Formula, Space group, Method, Result
C14H2F10N2, P21/c, r²SCAN + SOC, hole-band spin splitting 0.00 meV; valence-band spin-splitting strength αv 0.00 eV Å; CB spin splitting 0.00 meV; SOC-induced spin-splitting parameter α (conduction band) 0.00 eV Å
Ca3Au2Zn3, Cmcm, r2SCAN meta-GGA, mean net atomic charge of Ca from Bader analysis 1.38 e; mean net atomic charge of Au from Bader analysis -1.44 e; mean net atomic charge of Zn from Bader analysis -0.42 e
YbV4O8, P21/c, r²SCAN+U, calculated fundamental gap including spin–orbit effects 0.00 eV
Zr3Au4Ga2, C2/m, r2SCAN meta-GGA, zirconium 4d occupation number per atom 3.1; occupied Zr 4d band center relative to the Fermi level -2.44 eV; gold 5d occupation number per atom 9.5; occupied Au 5d band center relative to the Fermi level -5.37 eV; gallium 4s occupation number per atom 1.3; occupied Ga 4s band center relative to the Fermi level -7.15 eV
Sc2Hf2N3, C2/m, r2SCAN meta-GGA, shear modulus 121 GPa; modulus of elasticity in tension 298 GPa; ν 0.23; density 8.78 g/cm³; bulk modulus (K) 185 GPa; universal elastic anisotropy index 0.30
La6YAl, P4/mmm, r2SCAN meta-GGA, free-carrier plasma frequency 3.23 eV; Fermi-surface rms average of vF 3.31 ×10⁵ m/s; λ × ρ0 16.6 ×10⁻¹⁶ Ω m²; minimum unscreened plasma frequency 3.23 eV; largest intraband plasma frequency 3.24 eV; product of resistivity and electron mean free path along the most favourable axis 16.4 ×10⁻¹⁶ Ω m²
NbW4Mo, C2/m, r2SCAN meta-GGA, free-carrier plasma energy without interband screening 6.96 eV; lowest bare plasma energy over all polarisations 6.70 eV; energy of the lowest-lying plasmon 15.29 eV; quasi-static Q_LSPR (−ε1/ε2) at 633 nm 0.03; solar absorptance of an opaque sample 36 %; daylight transmission at 10 nm thickness 18 %
RbO3 (rubidium ozonide), P21, r2SCAN meta-GGA, rubidium 4p occupation number per atom 6.0; band center ε_4p − E_VBM of occupied Rb states -9.51 eV; oxygen 2p occupation number per atom 4.0; band center ε_2p − E_VBM of occupied O states -3.81 eV
Zn2Sn2Sb3P, C2, r²SCAN+rVV10, bulk-to-shear modulus ratio 1.83; vl 4.15 km/s; vt 2.33 km/s; mean sound velocity vm 2.60 km/s; Debye temperature θD 253 K; minimal lattice thermal conductivity (k_min) 0.52 W m-1 K-1
FePd9Al2, P4/mmm, r2SCAN meta-GGA, d ln M/d ln V 0.31; bulk modulus (K) 183 GPa
Ca4NiAu, C2/c, r2SCAN meta-GGA, Vzz(Ni) 1.63 ×10²¹ V/m²; EFG asymmetry parameter η at the Ni site 0.12; unsigned quadrupole coupling constant (QCC) of Ni 6.37 MHz; highest zero-field quadrupole resonance frequency of the Ni nuclei 3.19 MHz
C8H20N6NiS2, P-1, r²SCAN+rVV10, elastic tensor component C24 -0.8 GPa; elastic tensor component C25 -1.6 GPa; elastic tensor component C26 7.2 GPa; elastic tensor component C34 -0.6 GPa; elastic tensor component C35 16.3 GPa; elastic tensor component C36 -1.2 GPa